Simulation summary

crystal	case	theory	remark	length of the newly formed Si-H bond in the product [Å]
Si(111), with one H on each top Si atom	etch step (*Si)SiCl3 + HF(g) → *SiH + SiCl3F(g) (HF breaking the last Si-Si back bond), 1.15 nm² cell	r²SCAN+rVV10	-	1.50
Si₀.₅Ge₀.₅(100)-(2×1) with one H per dimer atom	etch step (*Si)GeF3 + HF(g) + H2O(g) → *SiH + GeF4(g) + H2O(g) (HF breaking the last Ge-Si back bond, with H2O as the proton's relay; once the site has reacted with 2 HF), at a site where one Ge atom starts bonded to F at 1.72, F at 1.74, F at 1.74, Si at 2.39 Å, 1.22 nm² cell	r²SCAN+rVV10	one random arrangement of the alloy	1.49